{"formula": "MgCd5Se3Te3", "sg": "P3m1", "case": "As substituting for Te (next to 3 Cd and 1 Mg), 1 in 9", "xc": "SevenNet-l3i5 (machine-learned potential)", "substitution energy [eV]": 1.06}
{"formula": "1T-titanium disulfide", "sg": "No. 164", "case": "substitutional bismuth on the titanium site, substituted fraction x = 1/9", "xc": "r2SCAN+D3(BJ)", "substitution energy [eV]": 5.02}
{"formula": "magnesium oxide (MgO)", "case": "substitutional chlorine on the oxygen site, substituted fraction x = 1/27", "xc": "SevenNet-l3i5 (machine-learned potential)", "substitution energy [eV]": 5.62}
{"formula": "Cd3Hg3S2Se4", "sg": "P3m1", "case": "Br substituting for Se (site 2 of 4), 1 in 12", "xc": "r²SCAN", "substitution energy [eV]": -0.07}
{"formula": "1T-SnSSe", "case": "substitutional chlorine on the sulfur site, substituted fraction x = 1/9", "xc": "r2SCAN+D3(BJ)", "remark": "doubtful: it includes the strain energy of another functional's geometry", "substitution energy [eV]": -0.24}
{"formula": "hafnium zirconium titanium nitride (Hf2ZrTiN4)", "sg": "No. 47", "case": "substitutional carbon on the nitrogen site (next to 4 Hf and 2 Ti), substituted fraction x = 1/16", "xc": "GGA-PBEsol", "substitution energy [eV]": 1.60}
{"formula": "1T-chromium ditelluride", "sg": "No. 164", "case": "substitutional bromine on the tellurium site, substituted fraction x = 1/18", "xc": "PET-OMat-S (machine-learned potential)", "remark": "doubtful: it includes the strain energy of another functional's geometry", "substitution energy [eV]": -0.81}
{"formula": "Ni-Fe compound NiFe", "sg": "No. 166", "case": "substitutional palladium on the nickel site, substituted fraction x = 1/16", "xc": "MACE-MPA-0 (machine-learned potential)", "substitution energy [eV]": 0.11}
{"formula": "cadmium zinc telluride (Cd2ZnTe3)", "sg": "No. 156", "case": "substitutional lithium on the zinc site, substituted fraction x = 1/4", "xc": "GGA-PBE", "substitution energy [eV]": -0.15}
{"formula": "rocksalt chromium nitride", "case": "substitutional zirconium on the chromium site, substituted fraction x = 1/16", "xc": "GGA-PBEsol", "remark": "not the ground state", "substitution energy [eV]": -2.66}
{"formula": "hafnium titanium nitride (Hf2Ti3N5)", "sg": "No. 12", "case": "substitutional carbon on the nitrogen site (site 1 of 3), substituted fraction x = 1/15", "xc": "AM05", "remark": "doubtful: it includes the strain energy of another functional's geometry", "substitution energy [eV]": 1.98}
{"formula": "lead magnesium selenide (PbMgSe2)", "sg": "No. 166", "case": "substitutional silver on the magnesium site, substituted fraction x = 1/7", "xc": "r²SCAN", "remark": "doubtful", "substitution energy [eV]": 2.87}
{"formula": "gallium phosphide (GaP)", "sg": "No. 160", "case": "substitutional cadmium on the gallium site, (111)-oriented, in-plane biaxial strain of +1.6%, 1 of 16 sites doped", "xc": "GGA-PBE", "substitution energy [eV]": 1.37}
{"formula": "AlTi2C MAX phase", "sg": "No. 194", "case": "substitutional silicon on the aluminum site, substituted fraction x = 1/8", "xc": "GGA-PBE", "substitution energy [eV]": -0.40}
{"formula": "WMoSi4", "sg": "P2", "case": "Nb substituting for W (site 2 of 3), 1 in 6", "xc": "WC", "remark": "doubtful: it includes the strain energy of another functional's geometry", "substitution energy [eV]": -0.93}
{"formula": "perovskite potassium magnesium fluoride", "sg": "No. 221", "case": "substitutional silver on the potassium site, substituted fraction x = 1/7", "xc": "PET-OMat-S (machine-learned potential)", "substitution energy [eV]": 4.00}
{"formula": "Mg4GeSnO8", "sg": "No. 156", "case": "substitutional silver on the magnesium site (site 2 of 2), substituted fraction x = 1/8", "xc": "GGA-PBE", "substitution energy [eV]": 5.98}
{"formula": "sodium lithium tantalum oxide (NaLiTa2O6)", "sg": "No. 146", "case": "substitutional magnesium on the sodium site, substituted fraction x = 1/4", "xc": "PET-OMAD-S (machine-learned potential)", "substitution energy [eV]": -0.75}
{"formula": "Mo-Pt-Al compound Mo6PtAl", "sg": "No. 200", "case": "substitutional silicon on the aluminum site, substituted fraction x = 1/4", "xc": "GGA-PBE", "substitution energy [eV]": -0.35}
{"formula": "YSc2N3", "sg": "P-3m1", "case": "O substituting for N (next to 3 Sc and 3 Y), 1 in 12", "xc": "GGA-PBEsol", "substitution energy [eV]": -3.26}
{"formula": "Mo2W2Se3Te5", "sg": "No. 6", "case": "substitutional bismuth on the tellurium site (site 3 of 5), substituted fraction x = 1/10", "xc": "SevenNet-l3i5 (machine-learned potential)", "remark": "doubtful: it includes the strain energy of another functional's geometry", "substitution energy [eV]": 1.07}
{"formula": "Be2Zn4S3Se3", "sg": "P1", "case": "Cl substituting for S (site 1 of 3), 1 in 9", "xc": "PW91", "remark": "doubtful: it includes the strain energy of another functional's geometry", "substitution energy [eV]": 1.72}
{"formula": "rhombohedral antimony", "case": "germanium at a substitutional site, substituted fraction x = 1/32", "xc": "GGA-PBEsol", "substitution energy [eV]": 0.12}
{"formula": "GeSb2STe3", "sg": "No. 160", "case": "substitutional bismuth on the germanium site, substituted fraction x = 1/4", "xc": "SevenNet-0 (machine-learned potential)", "remark": "doubtful: it includes the strain energy of another functional's geometry", "substitution energy [eV]": -0.19}
{"formula": "Ge3Si7", "sg": "No. 8", "case": "substitutional aluminum on the silicon site (site 6 of 7), substituted fraction x = 1/21", "xc": "GGA-PBEsol", "remark": "doubtful: it includes the strain energy of another functional's geometry", "substitution energy [eV]": 0.80}
{"formula": "ZrTiTe4", "sg": "P2/m", "case": "V substituting for Ti, 1 in 4", "xc": "PBE+D3(BJ)", "substitution energy [eV]": 1.33}
{"formula": "CrB-type calcium monosilicide", "case": "substitutional gallium on the silicon site, substituted fraction x = 1/16", "xc": "GGA-PBEsol", "substitution energy [eV]": 0.12}
{"formula": "theta-Ga2Cu", "case": "substitutional platinum on the copper site, substituted fraction x = 1/8", "xc": "r²SCAN", "remark": "doubtful: it includes the strain energy of another functional's geometry", "substitution energy [eV]": -1.38}
{"formula": "antimony sulfoiodide (SbSI)", "sg": "No. 62", "case": "substitutional selenium on the sulfur site, substituted fraction x = 1/8", "xc": "DFT-LDA", "remark": "doubtful: it includes the strain energy of another functional's geometry", "substitution energy [eV]": 0.25}
{"formula": "Ga2In3As2Sb3", "sg": "No. 8", "case": "substitutional selenium on the arsenic site (next to 3 Ga and 1 In), substituted fraction x = 1/6", "xc": "MACE-MPA-0 (machine-learned potential)", "substitution energy [eV]": -0.20}
{"formula": "willemite-II silicon nitride", "case": "substitutional bismuth on the silicon site, substituted fraction x = 1/12", "xc": "GGA-PBEsol", "substitution energy [eV]": 6.86}
{"formula": "tellurium-I", "case": "antimony at a substitutional site, substituted fraction x = 1/27", "xc": "PBE+D3(BJ)", "remark": "doubtful", "substitution energy [eV]": -0.10}